Computed values

r²SCAN run on NaLaSi2O6 in P4/mmm, No. 123 (remark: doubtful) finished: hole effective mass mh* harmonically averaged over directions = 1.155 m_e
SevenNet-0+D3(BJ) (machine-learned potential) run on Hf4O4TeS3 in I4mm, No. 107 finished: lowest zone-center optical phonon frequency (negative if imaginary) = 74.69 1/cm
PBEsol run on SrSnO3 in P4/mbm finished: ΔHf = -2.34 eV per atom
HSE06 run on B4NP2As in Pmm2, No. 25 finished: calculated Eg^dir = 1.047 eV
MACE-MPA-0 (machine-learned potential) run on MnCo3Pd in Imm2, -1.2% biaxial strain in the (010) plane finished: strain-induced change in total energy = 0.789 meV atom⁻¹, average in-plane stress (tensile positive) = -0.967 GPa
LDA run on YMn2C2 in I4/mmm, No. 139, alternating spin-up and spin-down (100) planes finished: average DOS within approximately ±0.4 eV of the Fermi level = 0.859 states/eV per atom, maximum spin magnetic moment on a single atom = 0.000 Bohr magnetons
PBEsol run on Fe3B in I-42m, No. 121, -3.6% biaxial (100) strain at constant perpendicular cell length finished: net magnetic moment μ = 1.11 Bohr magnetons per atom
vdW-DF2 run on LaPt4CuGa2 in R-3m, No. 166 finished: V/N = 19.6 Å³ per atom
HSE12 run on Fe2Si in P-3m1, +1.6% uniaxial strain along [0001] finished: average DOS within approximately ±0.2 eV of the Fermi level = 0.286 states/eV per atom, electron spin polarization in an energy window around EF = -29.29 %, maximum spin magnetic moment on a single atom = 3.058 Bohr magnetons
DD-PBE0 run on H8N2ClF in F-43m finished: calculated Eg = 9.14 eV
SOGGA run on Ti3MoCu3 in R3m, No. 160 finished: average DOS within approximately ±0.2 eV of the Fermi level = 0.953 states/eV per atom
r²SCAN run on InGa2BSb4 in P-4m2 finished: volumetric mass density = 5.688 g/cm^3, average distance from each atom to its closest neighbor = 2.574 angstrom, cell length a = 4.231 angstrom, c lattice constant = 12.26 angstrom, average of the 4 shortest interatomic distances from the Sb site = 2.618 angstrom